- orthorhombic SrCa2Ga4 [#71]: PBEsol electronic density of states near the Fermi level (within about 0.2 eV) 0.611 states/eV per atom, G_H 28.78 GPa, Young's modulus (Voigt–Reuss–Hill average) 70.57 GPa, Poisson's ratio from the Hill-averaged bulk and shear moduli 0.226, longitudinal acoustic velocity (polycrystalline average) 4.415 km s⁻¹, transverse acoustic velocity v_T in polycrystalline form 2.626 km s⁻¹
- orthorhombic Ta2NbMoP4 [#25]: r2SCAN electronic density of states near the Fermi level (within about 0.2 eV) 0.346 states/eV per atom
- tetragonal TaIrGa5 [#123], lattice parameters set to ZrIrGa5 values: LDA electronic density of states near the Fermi level (within about 0.2 eV) 0.408 states/eV per atom
- YPtAu2 [P4/mmm]: TM electronic density of states near the Fermi level (within about 0.2 eV) 0.660 states/eV per atom, average v_F 4.706 10⁵ m/s
- rhombohedral ZrInSeS [#160]: HSE06 electronic density of states near the Fermi level (within about 0.2 eV) 0.423 states/eV per atom, average v_F 5.155 10⁵ m/s
- tetragonal BaRuAs [#129], under biaxial strain of +2% in the (001) plane: SCAN electronic density of states near the Fermi level (within about 0.2 eV) 0.599 states/eV per atom
- HfRuCuSi2 [I-4m2], +1.5% biaxial strain in the (001) plane: SCAN electronic density of states near the Fermi level (within about 0.2 eV) 0.610 states/eV per atom
- La3AlO [Pm-3m]: LDA electronic density of states near the Fermi level (within about 0.2 eV) 0.599 states/eV per atom